First-principles data

r2SCAN with spin-orbit coupling gives triclinic Ga15Cu16BiTe16S16 (P1, No. 1) a r²SCAN spin-splitting energy ΔE at the VBM of 8 meV, a r2SCAN k-linear spin-splitting coefficient at the VBM of 0.39 eV Å, a r2SCAN Rashba fraction of the VBM spin texture of 69 %, a fraction of the valence-band-edge spin texture along a single axis (r2SCAN) of 87 % and an overall proportion of VBM spin polarization along one axis from r2SCAN of 86 %.
DFT (r2SCAN) predicts that the (0001) surface of rhombohedral Zn6RhCa2 (R-3m, No. 166) (slab: large) has an E_ad of H using r²SCAN of -0.47 eV.